First-principles data

r²SCAN gives a Zn atom (bonded to 4 O at 1.86 to 2.10 Å) in amorphous InGaZnO4 (cooled at 3 K/ps) (defect-free, quenched sample 8) (remark: such values missed their lab check; a learned potential made the glass) a quadrupole coupling C_Q of ⁶⁷Zn of -30.7 MHz and a field-gradient asymmetry η of 0.19.
LAK on r2SCAN geometries gives a Zn atom (bonded to 5 O; 2.60 Å from the defect) at interstitial H (charge +1; as a hydroxyl; nearest metals Zn at 2.5 Å, Zn at 2.6 Å, Zn at 2.6 Å, Zn at 2.9 Å and Zn at 3.0 Å) in amorphous 1:1:2 indium-gallium-zinc oxide (remark: such values missed their lab check; a learned potential made the glass; includes a lasting rearrangement of the glass) a quadrupole coupling C_Q of ⁶⁷Zn of -27.8 MHz.
r²SCAN gives a Zn atom (bonded to 4 O; 3.83 Å from the defect) at interstitial H (charge +1; as a hydroxyl; nearest metals Ga at 2.2 Å, Ga at 2.3 Å, Ga at 2.6 Å, Ga at 2.8 Å and Ga at 3.4 Å) in amorphous Ga-Zn-O with Ga:Zn = 2:1 (remark: such values missed their lab check; a learned potential made the glass) a quadrupole coupling C_Q of ⁶⁷Zn of 23.7 MHz and a field-gradient asymmetry η of 0.27.
HSE06 on r2SCAN geometries predicts that a Zn atom (bonded to 4 O; 3.89 Å from the defect) at an O vacancy holding two H (charge 0; as two H on metals; the missing O was bonded to 3 In; nearest metals In at 1.9 Å, In at 2.2 Å, In at 2.3 Å, Zn at 2.9 Å and Zn at 3.2 Å) in amorphous 4:2:3 indium-gallium-zinc oxide (remark: such values missed their lab check; a learned potential made the glass) has a quadrupole coupling C_Q of ⁶⁷Zn of 15.8 MHz.
HSE06 on r2SCAN geometries predicts that a Zn atom (bonded to 4 O; to 5 O without the defect; 2.25 Å from the defect) at an O vacancy holding one H (charge +1; as H on metal; the missing O was bonded to 2 Ga and 1 Zn; nearest metals Ga at 1.8 Å, Zn at 2.3 Å, Ga at 2.3 Å, Zn at 3.1 Å and Ga at 3.1 Å) in amorphous 1:3:6 indium-gallium-zinc oxide (remark: such values missed their lab check; a learned potential made the glass) has a quadrupole coupling C_Q of ⁶⁷Zn of 22.2 MHz.
r²SCAN gives a Zn atom (neighbours O at 1.91, 1.94 and 2.01 Å; H at 1.68 Å; nearest metal Zn at 2.91 Å; 1.68 Å from the defect) at interstitial H (charge -1; as H on metal; nearest metals Zn at 1.7 Å, In at 2.0 Å, In at 2.8 Å, In at 3.0 Å and Zn at 3.1 Å) in amorphous 5:1:6 indium-gallium-zinc oxide (remark: such values missed their lab check; a learned potential made the glass; usually not the lowest form at this charge) a quadrupole coupling C_Q of ⁶⁷Zn of -18.0 MHz and a field-gradient asymmetry η of 0.41.
r²SCAN predicts that a Zn atom (bonded to 4 O; 2.50 Å from the defect) at interstitial H (charge +1; as a hydroxyl; nearest metals Zn at 2.4 Å, Zn at 2.5 Å, Zn at 2.6 Å, In at 2.7 Å and Zn at 2.8 Å) in amorphous In-Zn oxide (In:Zn = 1:3) (remark: such values missed their lab check; a learned potential made the glass; includes a lasting rearrangement of the glass) has a quadrupole coupling C_Q of ⁶⁷Zn of 24.6 MHz and a field-gradient asymmetry η of 0.62.
r²SCAN predicts that a Zn atom (bonded to 4 O; 3.44 Å from the defect) at interstitial H (charge -1; as a hydroxyl; nearest metals Zn at 2.2 Å, Zn at 2.4 Å, In at 2.6 Å, In at 2.6 Å and In at 2.7 Å) in amorphous In-Zn oxide (In:Zn = 1:1) (remark: such values missed their lab check; a learned potential made the glass; metals trap two of the electrons, and in HSE06 such forms are almost never as stable as charge +1; includes a lasting rearrangement of the glass) has a quadrupole coupling C_Q of ⁶⁷Zn of 16.0 MHz and a field-gradient asymmetry η of 0.75.
HSE06 on r2SCAN geometries predicts that a Zn atom (bonded to 4 O; to 5 O without the defect; 2.67 Å from the defect) at an O vacancy holding two H (charge 0; as two H on metals; the missing O was bonded to 2 In, 1 Ga and 1 Zn; nearest metals In at 1.6 Å, Ga at 1.8 Å, Zn at 2.7 Å, In at 3.3 Å and Ga at 3.8 Å) in amorphous In-Ga-Zn oxide (In:Ga:Zn = 1:3:2) (remark: such values missed their lab check; a learned potential made the glass; the structure isn't a minimum in HSE06; includes a lasting rearrangement of the glass) has a quadrupole coupling C_Q of ⁶⁷Zn of 29.4 MHz.
HSE06 on r2SCAN geometries predicts that a Zn atom (bonded to 4 O; 2.54 Å from the defect) at an O vacancy holding one H (charge -1; as H on metal; the missing O was bonded to 2 In, 1 Ga and 1 Zn; nearest metals Zn at 1.8 Å, In at 1.8 Å, Zn at 2.5 Å, In at 2.7 Å and In at 3.5 Å) in amorphous 4:1:1 indium-gallium-zinc oxide (remark: such values missed their lab check; a learned potential made the glass; it may ionize in a larger cell; metals trap two of the electrons, and in HSE06 such forms are almost never as stable as charge +1) has a quadrupole coupling C_Q of ⁶⁷Zn of 43.8 MHz.
HSE06 on r2SCAN geometries gives a Zn atom (bonded to 4 O; 3.41 Å from the defect) at interstitial H (charge -1; as a hydroxyl; nearest metals Ga at 2.3 Å, Ga at 2.4 Å, Ga at 2.4 Å, Ga at 2.9 Å and Ga at 3.0 Å) in amorphous Ga-Zn-O with Ga:Zn = 5:1 (remark: such values missed their lab check; a learned potential made the glass; metals trap two of the electrons, and in HSE06 such forms are almost never as stable as charge +1) a quadrupole coupling C_Q of ⁶⁷Zn of -17.8 MHz.
LAK on r2SCAN geometries predicts that a Zn atom (bonded to 4 O at 1.92 to 2.03 Å) in amorphous In-Ga-Zn oxide (In:Ga:Zn = 3:1:2) (defect-free, quenched sample 2) (remark: such values missed their lab check; a learned potential made the glass) has a quadrupole coupling C_Q of ⁶⁷Zn of -16.0 MHz.